## B₂NP (P4̄m2), at p = 4 GPa
HSE06 results
volume per atom: 8.4 Å3/atom

## Zn₃BeTe₄ (P4̄3m)
r2SCAN results
volume per atom: 27.0 Å3/atom